When MoTi5C4Si2 in P3m1 is calculated with SevenNet-l3i5 (machine-learned potential), the isotropic shear modulus μ (Hill approximation) is 101.5 GPa, the isotropic Young's modulus in the Voigt–Reuss–Hill (VRH) scheme is 261.3 GPa, the elastic stiffness coefficient c11 is 331.5 GPa, the elastic stiffness coefficient c12 is 133.9 GPa, the elastic stiffness coefficient c13 is 146.5 GPa and the elastic stiffness coefficient c33 is 319.9 GPa.
We ran HSE06 on GeV2S4Se2 in P-3m1, No. 164 and found that its net spin moment is 0.22 μB/atom.
We ran r²SCAN+SOC on ordered Hf0.25Zr0.25Ti0.5Si in Pm, No. 6 and found that its D(E) averaged from about 0.2 eV below to about 0.2 eV above EF is 0.252 states/eV per atom.
When BaCuPF in P4/nmm, No. 129 is calculated with r²SCAN+rVV10, the average volume per atom is 19.0 Å³/atom.
When Sn4PbSeTe4 in R3m, No. 160 is calculated with HSE12, the average electron effective mass is 0.18 m₀.
We ran PET-OMat-S (machine-learned potential) on BaAu2Sb2 (barium gold antimonide) in P21/m, No. 11 and found that its average volume per atom is 27.4 Å³/atom.
When LaCo2Ge2 (lanthanum cobalt germanide) in I4/mmm, No. 139 is calculated with PBEsol, the average volume per atom is 16.5 Å³/atom.
When AuPbAs in R3m is calculated with RPA@r²SCAN, the enthalpy of formation is 0.26 eV per atom.
When Bi3InS6 (bismuth indium sulfide) in R3m, No. 160 is calculated with r²SCAN+D4 (remark: doubtful: it includes the strain energy of another functional's geometry), the enthalpy of formation is -0.56 eV per atom.
We ran r2SCAN on ordered Ni2Sn0.5Si0.5O4 in F-43m, No. 216 (at 2 GPa) and found that its average volume per atom is 10.1 Å³/atom.
We ran PBEsol+D3 on BaGa2O4 in Ama2 and found that its average electron effective mass is 0.36 m₀.
When ordered In0.5Ga0.5N in P-4m2, No. 115 (-2% biaxial strain in the (100) plane) is calculated with PBEsol, the average volume per atom is 13.0 Å³/atom.
We ran optB88-vdW on Nb4AuGaC2 (niobium gold gallium carbide) in P-6m2, No. 187 and found that its D(E) averaged from about 0.2 eV below to about 0.2 eV above EF is 0.391 states/eV per atom.
When Sc7In in Fm-3m is calculated with PBEsol, the Hill-averaged Poisson ratio is 0.275, the aggregate compressional wave velocity VP is 5.170 km/s, the S-wave velocity of the polycrystalline material is 2.881 km/s and the Debye temperature (elastic) is 335.2 K.
When Co2FeSi in Fm-3m (+1.5% biaxial strain in the (001) plane) is calculated with HSE06, the net spin moment is 1.50 μB/atom. In the lab, unstrained Co2FeSi (L2_1, Fm-3m) shows a saturation moment per atom of 1.5 μB (ordered bulk samples).
When CoPdNi4 intermetallic in P3m1, No. 156 is calculated with HSE06, the D(E) averaged from about 0.2 eV below to about 0.2 eV above EF is 0.336 states/eV per atom, the near-EF spin polarization is -31.62 % and the maximum local spin moment is 2.041 Bohr magnetons.
We ran PBEsol on TlInZnSiTe4 in I222, No. 23 (+1.5% uniaxial strain along [100], other dimensions held) (remark: without LO-TO splitting) and found that its maximum zone-center phonon frequency (no LO-TO splitting) is 331 cm^-1.
When Nb4CuSn in I422 is calculated with SevenNet-0 (machine-learned potential) (remark: without LO-TO splitting), the maximum zone-center phonon frequency (no LO-TO splitting) is 242 cm^-1.
We ran PBEsol on PdCuO2 in C2/m and found that its average volume per atom is 12.6 Å³/atom.
When ZrV3C4 (zirconium vanadium carbide) in Pm-3m, No. 221 (on the lattice of TaV3C4) is calculated with HSE06 (remark: without LO-TO splitting), the maximum zone-center phonon frequency (no LO-TO splitting) is 870 cm^-1.
When MgSn intermetallic in Pm-3m, No. 221 is calculated with LDA+SOC (remark: doubtful), the average band velocity magnitude at EF is 12.33 10⁵ m/s.
We ran HSE06 on Ti4Cr intermetallic in I4/m, No. 87 (-3% biaxial strain in the (001) plane) and found that its average volume per atom is 15.4 Å³/atom.
When Ta2NbRu6Pt3 intermetallic in C2/m, No. 12 is calculated with r2SCAN (remark: without LO-TO splitting), the maximum zone-center phonon frequency (no LO-TO splitting) is 236 cm^-1.
We ran LDA on ordered Al0.5In0.5P0.75Sb0.25 in Pmm2, No. 25 (remark: doubtful) and found that its average electron effective mass is 0.17 m₀.
When Be4Te3O in P-43m, No. 215 is calculated with r²SCAN-L, the average volume per atom is 17.7 Å³/atom.
We ran PBEsol on NiIn2SnBi intermetallic in P3m1, No. 156 and found that its wavenumber of the lowest-lying optical phonon at the Brillouin zone centre (negative if imaginary) is 58.87 cm^-1.
We ran DSH on ordered Rb2PdAs1.5P0.5 in Pm, No. 6 and found that its calculated Eg is 1.90 eV.
We ran PBEsol on VTiTaO6 (vanadium titanium tantalum oxide) in P42nm, No. 102 and found that its maximum local spin moment is 1.368 Bohr magnetons.
We ran HSE06 on CdBe4S2Se3 in Imm2, No. 44 and found that its enthalpy of formation is -0.93 eV per atom.
We ran HSE06 on ScCuSe2 (scandium copper selenide) in R-3m, No. 166 and found that its calculated smallest direct gap is 2.707 eV.
When BaTa2O6 (barium tantalum oxide) in P-31m, No. 162 (+1.6% biaxial strain in the (0001) plane, other dimensions held) is calculated with PBEsol, the strain energy per atom is 7.542 meV/atom and the mean in-plane stress σ∥ (positive = tensile) is 5.117 GPa.
We ran WC on Cu5In intermetallic in C2/m, No. 12 (remark: doubtful: it includes the strain energy of another functional's geometry) and found that its enthalpy of formation is 0.02 eV per atom.